Computed values

Task: estimate the SevenNet-l3i5 (machine-learned potential) result for HgTl2PbBr4 (C2/m) (remark: doubtful: it relaxed to a cell whose proportions differ from the given one's by over 8%).
Answer: arithmetic mean of the Voigt and Reuss shear moduli 2.68 GPa, E_Hill 6.81 GPa, Hill-averaged Poisson ratio 0.269, longitudinal wave velocity of the polycrystalline aggregate 1.183 km s⁻¹, transverse acoustic velocity vT in polycrystalline form 0.665 km s⁻¹ and θD^el 65.05 K

Q: What does EV93 give for tetragonal Sc₂FeAl₄Ge₂ (I4/mmm)?
A: The DOS near EF (about ±0.2 eV) is 0.445 states/eV per atom.

Task: estimate the DFT (LDA) result for a (0001) thin film of Ni₂AgIn₂ (around 10 Å in thickness, indices relative to the ordered structure's axes, outermost In exchanged for Bi).
Answer: work function 4.19 eV

Q: What does DFT (LDA) give for the (110) surface plane of tetragonal V₅Cr₄ (I4/mmm) (12.3 Å thick film)?
A: The work function is 5.10 eV.

Task: estimate the rVV10 result for a sheet of LiScI4 (C2/m) (2 layers) (remark: doubtful).
Answer: directionally averaged hole effective mass (harmonic mean) 0.688 m_e

Task: estimate the DD-r2SCANH result for a neutral Kr interstitial in KNiRhCl6 (P312) (27-atom cell).
Answer: calculated largest Eg near the Fermi energy 4.439 eV, calculated occupied-unoccupied gap 4.439 eV, net spin magnetisation per cell 6 Bohr magnetons and highest spin moment of any atom 1.723 Bohr magnetons

Q: What does r2SCAN+SOC give for a neutral Mo-site vacancy in tetragonal ordered Ta₃W₀.₅Mo₀.₅ (I4/mmm) (32-site supercell, all Δμ = 0 relative to the elemental phases) (remark: doubtful: it includes the strain energy of another functional's geometry)?
A: The formation energy is 3.28 eV.

Q: What does vdW-DF-C09 give for orthorhombic copper germanium selenide (Imm2)?
A: The DOS near EF (about ±0.4 eV) is 0.187 states/eV per atom.

Task: estimate the DFT-HSE06 result for Se replacing P in cubic V₃P (Pm3̄n) (1 in every 8 substituted).
Answer: ΔE_sub 1.44 eV

Q: What does vdW-DF-cx+U give for Hg replacing Ag in cubic Rb₂AgFeF₆ (Fm3̄m) (1 in every 4 substituted) (remark: not the ground state; doubtful)?
A: The net spin magnetisation per cell is 19 Bohr magnetons.

Task: estimate the DFT-r2SCAN result for monoclinic ordered Ba₀.₁₂₅Ca₀.₈₇₅Pb₂ (Pm).
Answer: E_f -0.45 eV/atom

Q: What does DFT (LDA) give for monoclinic LaSnBi₂ (C2/m)?
A: The calculated electronic band gap is 0.00 eV.

Q: What does BEEF-vdW give for In replacing Pb (site 3 of 3) in monoclinic Pb₅CdS₆ (C2/m) (1 in every 15 substituted) (remark: doubtful)?
A: The ΔE_sub is 0.56 eV.

Q: What does DFT-HSE06 give for Cr replacing Nb in double perovskite strontium aluminum niobate (1 in every 4 substituted)?
A: The calculated occupied-unoccupied gap is 1.880 eV, the net spin magnetisation per cell is 1 Bohr magnetons and the highest spin moment of any atom is 1.084 Bohr magnetons.

Task: estimate the DFT-PBEsol result for tetragonal YTi₂S₄I (P4/mmm).
Answer: E_f -1.37 eV/atom

Task: estimate the DD-r2SCANH result for Zn replacing Tl in rhombohedral NaSr₂TlCl₆ (R3) (1 in every 4 substituted) (remark: doubtful).
Answer: calculated largest Eg near the Fermi energy 3.603 eV